{"formula": "RbAu₂PSe₄", "sg": "I222", "case": "(100) surface, 12.8 Å thick", "xc": "r²SCAN+D3(BJ)-ATM", "computed band gap [eV]": 1.75}
{"formula": "Cs₂IrOCl₅", "sg": "Cmcm", "case": "(001) surface, 4.3 Å thick", "xc": "HSE06 hybrid DFT", "computed band gap [eV]": 2.64}